- chalcopyrite copper indium diselenide, Vac_Se, defect formation energy minimized over growth conditions: r2SCAN with HSE06 band edges formation energy with Fermi level at valence band top (charge +2) 1.41 eV, formation energy with Fermi level at valence band top (charge 0) 1.35 eV, formation energy with Fermi level at valence band top (charge -1) 2.64 eV
- W2MoSe6 [#187], N_Se, Wyckoff site 2h, x = 1/3, y = 2/3, z = 0.41, optimal growth conditions for forming this defect: r2SCAN+rVV10 with HSE06 band edges (remark: further charges may be stable) formation energy with Fermi level at valence band top (charge 0) 1.40 eV